Calculated properties

| formula | symmetry | functional | result |
|---|---|---|---|
| Zr₂CO | R3̄m | GGA-PBEsol | N(E) within ~0.2 eV of EF 0.296 states/eV per atom; mean carrier speed at the Fermi energy 6.860 10⁵ m/s; Voigt–Reuss–Hill shear modulus 121.5 GPa; polycrystalline Young's modulus (Hill) 307.0 GPa; elastic stiffness constant C11 388.1 GPa; elastic stiffness constant C12 135.7 GPa |
| O | P4₂/mnm | r²SCAN | highest spin moment of any atom 0.587 μ_B |